Computed values

- Al₂Sc₅N₇ (R-3m): HISS computed min. direct gap 3.097 eV
- RbWF₆ (rubidium hexafluorotungstate(V)) (R-3): GGA-PBEsol (remark: doubtful: the cells may be in different spin or electronic states, so their differences needn't come from the stated change) DOS near EF (about ±0.2 eV) 1.963 states/eV per atom
- LaAlTe2 (Pm): r²SCAN formation energy per atom -1.23 eV/atom
- Hf3TiIr4 (Imm2), -0.5% biaxial strain in the (100) plane: GGA-PBEsol lowest Γ-point phonon frequency excluding acoustic modes (imaginary reported as negative) 68.20 cm^-1